Calculated properties

[r2SCAN+rVV10] near-interface Si dangling-bond defect backed by one N and two C at nitrided SiO2 on 4H-SiC(11-20), 0.6 Å into the 4H-SiC from interface 1, total charge 0, reaction: Si-H + H′2 → Si-H′ + HH′ (remark: one path at one site in one model; an end point may not be fully relaxed; the same calculation in HSE06 missed its lab check): forward barrier = 2.08 eV, reverse barrier = 1.76 eV, reaction energy (final less initial state) = 0.33 eV
[HISS] a Ga dangling bond (backed by two As and one O) near the interface of Al2O3 on Ga-terminated GaAs(001), 0.8 Å into the GaAs from interface 1, the upper cation-terminated (001) face of GaAs against Al2O3, total charge 0, reaction: Ga-H + HF → Ga-F + H2 (remark: one path at one site in one model; the start was held apart, and is no minimum; a doubtful saddle; no saddle lies above both ends; not checked against measurements): forward barrier = 0.00 eV
[HISS] a Si dangling bond (backed by two O and one Si) near the interface of SiO2 on Si(110), 1.4 Å into the amorphous SiO2 from interface 1, total charge 0, reaction: Si-H + HF → Si-F + H2 (remark: one path at one site in one model; not checked against measurements): forward barrier = 1.66 eV
[RPBE] V_O near the a-SiO2/a-InGaZnO4 interface, model 2, 3.4 Å into the amorphous InGaZnO4 from interface 2, total charge 0, reaction: the O vacancy + H2 → 2 H on its cations (remark: one path at one site in one model; not checked against measurements): forward barrier = 0.87 eV, reverse barrier = 0.69 eV, reaction energy (final less initial state) = 0.17 eV
[LC-ωPBE] a Si dangling bond (backed by three Si) near the interface of SiO2 on Si0.75Ge0.25(001) strained to Si, 0.8 Å into the Si0.75Ge0.25 from interface 2, total charge 0, reaction: Si• + HF → Si-F + H (remark: one path at one site in one model; the released atom ends up bonded, not free; not checked against measurements): forward barrier = 1.29 eV
[HISS] •N≡Si2Ga center near the Si3N4 interface with polar GaN surfaces, 1.1 Å into the amorphous Si3N4 from interface 1, the Ga face, (0001), of GaN against Si3N4, total charge 0, reaction: N-H + H′2 → N-H′ + HH′ (remark: one path at one site in one model; not checked against measurements): forward barrier = 3.10 eV, reverse barrier = 3.10 eV, reaction energy (final less initial state) = 0.00 eV
[HISS] oxygen vacancy near the a-Al2O3/a-In3GaZn2O8 interface, 5.2 Å into the amorphous Al2O3 from interface 1, total charge +1, reaction: H in the O vacancy → the vacancy + H on a nearby anion (remark: one path at one site in one model; may include a change elsewhere in the stack; not checked against measurements): forward barrier = 3.81 eV, reverse barrier = 1.48 eV, reaction energy (final less initial state) = 2.32 eV
[HISS] V_O near the interfaces of a HfO2/SiO2 bilayer on Si(001), 0.3 Å into the Si from interface 1, the upper (001) face of Si against SiO2, total charge 0, reaction: Si-Si + HF → Si-F + H-Si (remark: one path at one site in one model; more than one step, with one saddle converged; not checked against measurements): forward barrier = 1.43 eV, reverse barrier = 1.88 eV
[DFT (r2SCAN)] oxygen vacancy near the a-ZrO2/a-Al2O3 interface, 0.1 Å into the amorphous Al2O3 from interface 1, total charge 0, reaction: the O vacancy + H2 → 2 H on its cations (remark: one path at one site in one model; the start was held apart, and is no minimum; the H2 is bound to the site; a doubtful saddle; no saddle lies above both ends; not checked against measurements): forward barrier = 0.00 eV
[LC-ωPBE] •N≡Ga2Al center near the Si3N4 interface with polar Al0.25Ga0.75N surfaces, 0.8 Å into the Al0.25Ga0.75N from interface 2, the N face, (000-1), of Al0.25Ga0.75N against Si3N4, total charge 0, reaction: N• + H2 → N-H + H (remark: one path at one site in one model; the released atom ends up bonded, not free; more than one step, with one saddle converged; not checked against measurements): forward barrier = 0.46 eV, reverse barrier = 0.85 eV
[r2SCAN+rVV10] regular indium-oxygen bond near the interface of amorphous Al2O3 on amorphous InGaZnO4, 2.0 Å into the amorphous InGaZnO4 from interface 1, total charge 0, reaction: In-O + H2O → In-OH + H-O (remark: one path at one site in one model; the bonds that change differ from those named; not checked against measurements): forward barrier = 0.26 eV, reverse barrier = 0.41 eV, reaction energy (final less initial state) = -0.16 eV
[DFT (r2SCAN)] (001) silicon with a Si4O5N2 overlayer, Si dangling bond (backed by three Si, a centre of the Pb family) near the interface, 0.9 Å into the Si from interface 1, total charge 0, reaction: Si• + H2 → Si-H + H (remark: one path at one site in one model; the released atom ends up bonded, not free; the reactants have a lower arrangement; the same calculation in HSE06 missed its lab check): forward barrier = 0.15 eV, reaction energy (final less initial state) = -0.16 eV
[hybrid DFT (HSE06)] an O vacancy near the interface of amorphous HfO2 on amorphous InGaZnO4, 5.7 Å into the amorphous HfO2 from interface 1, total charge +2, reaction: H in the O vacancy + H on a nearby anion → the vacancy + H2 (remark: one path at one site in one model; the reactants have a lower arrangement; not checked against measurements): forward barrier = 0.49 eV
[LC-ωPBE] Ga3≡N• dangling bond near the SiO2/GaN(1-100) interface, 0.8 Å into the GaN from interface 1, total charge 0, reaction: N• + H2 → N-H + H (remark: one path at one site in one model; not checked against measurements): forward barrier = 0.16 eV